crystal & space group & functional & formation energy [eV/atom] \\
\hline
F2O2PRb & Pnma & r2SCAN meta-GGA & -2.71 \\
BaLa2TeO7 & P21/c & r2SCAN meta-GGA & -2.86 \\
Bi12CaPt4 & Im-3 & r2SCAN+rVV10 & -0.25 \\
Au2CaGa & R-3m & r2SCAN meta-GGA & -0.59 \\
C44H32 & P-1 & r2SCAN+rVV10 & 0.10 \\
Ba2O6PuTl & C2/m & r2SCAN meta-GGA & -2.55 \\
Mn2PtZr6 & Immm & r2SCAN meta-GGA & -0.23 \\
Yb3O4Br & Cmcm & r2SCAN meta-GGA & -3.21 \\
Am(SO4)2·4H2O & Fddd & r2SCAN+rVV10 & -1.49 \\
Zr3Zn2Al3 & Cmcm & r2SCAN meta-GGA & -0.49 \\
Cs3Te6Y2Zr & C2/m & r2SCAN+rVV10 & -1.48 \\
AuCuSe3 & Pnma & r2SCAN meta-GGA & -0.08 \\